Simulation summary

BaZrO2Te in P4mm; G₀W₀@r2SCAN (with r2SCAN's spin-orbit coupling added); computed lowest direct energy gap at the G0W0 level including spin–orbit interaction 3.18 eV; computed G₀W₀+SOC gap difference Eg(direct) − Eg(fundamental) 1.33 eV
Si2TeSe3 in P42nm; G₀W₀@r2SCAN (with r2SCAN's spin-orbit coupling added); computed lowest direct energy gap at the G0W0 level including spin–orbit interaction 1.95 eV; computed G₀W₀+SOC gap difference Eg(direct) − Eg(fundamental) 0.43 eV
Na2Sn3O7 in P-1; G₀W₀@r2SCAN (with r2SCAN's spin-orbit coupling added); computed lowest direct energy gap at the G0W0 level including spin–orbit interaction 4.89 eV; computed G₀W₀+SOC gap difference Eg(direct) − Eg(fundamental) 0.14 eV
ScInSe2 in R-3m; G₀W₀@r2SCAN (with r2SCAN's spin-orbit coupling added); computed lowest direct energy gap at the G0W0 level including spin–orbit interaction 1.78 eV; computed G₀W₀+SOC gap difference Eg(direct) − Eg(fundamental) 0.88 eV
Rb4Nb4Mo3O14 in P-6; G₀W₀@r2SCAN (with r2SCAN's spin-orbit coupling added); computed lowest direct energy gap at the G0W0 level including spin–orbit interaction 2.37 eV; computed G₀W₀+SOC gap difference Eg(direct) − Eg(fundamental) 0.42 eV
SiTeS in Pnnn; G₀W₀@r2SCAN (with r2SCAN's spin-orbit coupling added); computed lowest direct energy gap at the G0W0 level including spin–orbit interaction 2.33 eV; computed G₀W₀+SOC gap difference Eg(direct) − Eg(fundamental) 0.06 eV
Ba4Ag2As2SeS in P-3m1; G₀W₀@r2SCAN (with r2SCAN's spin-orbit coupling added); computed lowest direct energy gap at the G0W0 level including spin–orbit interaction 1.28 eV; computed G₀W₀+SOC gap difference Eg(direct) − Eg(fundamental) 0.12 eV
Ba6Pb2Ti3SnO18 in Cm; G₀W₀@r2SCAN (with r2SCAN's spin-orbit coupling added); computed lowest direct energy gap at the G0W0 level including spin–orbit interaction 2.05 eV; computed G₀W₀+SOC gap difference Eg(direct) − Eg(fundamental) 0.00 eV
TiSn2O4 in P42/mbc; G₀W₀@r2SCAN (with r2SCAN's spin-orbit coupling added); computed lowest direct energy gap at the G0W0 level including spin–orbit interaction 2.48 eV; computed G₀W₀+SOC gap difference Eg(direct) − Eg(fundamental) 0.03 eV
Sr5Sn2As6 in Pbam; G₀W₀@r2SCAN (with r2SCAN's spin-orbit coupling added); computed lowest direct energy gap at the G0W0 level including spin–orbit interaction 0.90 eV; computed G₀W₀+SOC gap difference Eg(direct) − Eg(fundamental) 0.02 eV
Bi8As16O35 in P1; G₀W₀@r2SCAN (with r2SCAN's spin-orbit coupling added); computed lowest direct energy gap at the G0W0 level including spin–orbit interaction 3.17 eV; computed G₀W₀+SOC gap difference Eg(direct) − Eg(fundamental) 0.02 eV
LiBiSe2 in P-3m1; G₀W₀@r2SCAN (with r2SCAN's spin-orbit coupling added); computed lowest direct energy gap at the G0W0 level including spin–orbit interaction 1.09 eV; computed G₀W₀+SOC gap difference Eg(direct) − Eg(fundamental) 0.03 eV
HgZnSi2As4 in I-4; G₀W₀@r2SCAN (with r2SCAN's spin-orbit coupling added); computed lowest direct energy gap at the G0W0 level including spin–orbit interaction 1.46 eV; computed G₀W₀+SOC gap difference Eg(direct) − Eg(fundamental) 0.00 eV
ZnInGaSnN4 in P-421m; G₀W₀@r2SCAN (with r2SCAN's spin-orbit coupling added); computed lowest direct energy gap at the G0W0 level including spin–orbit interaction 1.19 eV; computed G₀W₀+SOC gap difference Eg(direct) − Eg(fundamental) 0.00 eV
Hf3AsN3 in C2/m; G₀W₀@r2SCAN (with r2SCAN's spin-orbit coupling added); computed lowest direct energy gap at the G0W0 level including spin–orbit interaction 1.61 eV; computed G₀W₀+SOC gap difference Eg(direct) − Eg(fundamental) 0.65 eV
trirutile ZnTa2O6; G₀W₀@r2SCAN (with r2SCAN's spin-orbit coupling added); computed lowest direct energy gap at the G0W0 level including spin–orbit interaction 4.77 eV; computed G₀W₀+SOC gap difference Eg(direct) − Eg(fundamental) 0.00 eV